First-principles data

Q: What does PET-OMat-S (machine-learned potential) give for AgAu₃Ba₂Bi₄Ca₂ (Cm)?
A: The enthalpy of formation is -0.69 eV atom⁻¹.

Q: What does r²SCAN+D3(BJ)-ATM give for aluminum tetraoxycarbide (Cmc2₁) (+1% biaxial strain in the (001) plane, other dimensions held)?
A: The static k value is 6.0.

Q: What does LDA (VWN) give for ZrPtS3Te (P3m1) (+1% biaxial strain in the (0001) plane) (remark: doubtful: the gap is so narrow that the bands may be crossed or inverted)?
A: The computed lowest direct band-gap energy E_dir is 0.465 eV.

Task: estimate the PET-MAD-S 1.6 (machine-learned potential) result for GeNbSiTi (Pmm2) (remark: doubtful: it relaxed to a cell whose proportions differ from the given one's by over 8%).
Answer: Voigt–Reuss–Hill shear modulus 58.12 GPa, Hill-averaged Young's modulus 153.2 GPa, Voigt-Reuss-Hill Poisson ratio ν_VRH 0.318, v_L (polycrystal) 5.911 km s⁻¹, polycrystalline shear wave velocity 3.053 km s⁻¹ and Debye temperature from elastic constants 403.2 K